Computed values

1. YHBrI (No. 164), atomically thin sheet, 1-layer slab: LDA electron effective mass m* 0.35 m0
2. InZrF$_5$ (No. 8): r2SCAN (remark: doubtful) electron effective mass m* 2.73 m0
3. Cu$_2$CdSiS$_3$Se (No. 8): PBEsol electron effective mass m* 0.15 m0
4. PoHgSe$_2$ (No. 12), atomically thin sheet, 4-layer slab: revTPSS electron effective mass m* 0.29 m0
5. AgCd2AlS4 (I-42m): r2SCAN electron effective mass m* 0.20 m0
6. Sr$_2$PbF$_6$ (No. 71): MGGAC electron effective mass m* 0.84 m0
7. Cs$_2$AgBiI$_4$Br$_2$ (No. 139): PBEsol electron effective mass m* 0.22 m0
8. SnPt$_2$S$_6$ (No. 12): MGGAC electron effective mass m* 0.68 m0
9. GaAl2As2Sb (Imm2): PBEsol (remark: doubtful) electron effective mass m* 0.35 m0
10. Be$_4$CdTe$_5$ (No. 119): r2SCAN electron effective mass m* 0.38 m0
11. In4GaP2As3 (C2): r²SCAN+D3(BJ)-ATM electron effective mass m* 0.05 m0
12. Li$_6$VSbO$_8$ (No. 3): HSE06 electron effective mass m* 2.68 m0
13. LaFAt2 (R3m): LDA (remark: doubtful) electron effective mass m* 0.51 m0
14. C$_2$N$_2$H$_5$Cl (No. 36): HISS (remark: doubtful) electron effective mass m* 2.59 m0
15. SrSn$_2$Te$_3$ (No. 164): OFR2 electron effective mass m* 0.19 m0
16. Bi$_2$PoSe$_2$ (No. 160): r²SCAN+rVV10 electron effective mass m* 0.15 m0
17. Li$_2$YLuS$_4$ (No. 119): MS0 electron effective mass m* 0.39 m0
18. Li$_2$ZnSiS$_2$Te$_2$ (No. 5): r2SCAN (remark: doubtful) electron effective mass m* 0.33 m0
19. BiAlTe$_3$ (No. 11): HSE06 electron effective mass m* 0.24 m0
20. K$_2$TlCl$_3$ (No. 71): r²SCAN+D3(BJ)-ATM (remark: doubtful) electron effective mass m* 1.08 m0
21. Hf$_2$SnN$_4$ (No. 63): PBEsol electron effective mass m* 0.51 m0
22. RbKGeF6 (P3m1): WC electron effective mass m* 0.66 m0
23. ordered Li$_2$SiTe$_{0.5}$Se$_2$S$_{0.5}$ (No. 8): AK13 (remark: doubtful) electron effective mass m* 0.88 m0
24. ordered Mg$_{0.4}$Zn$_{0.6}$S$_{0.8}$Se$_{0.2}$ (No. 44): r2SCAN electron effective mass m* 0.21 m0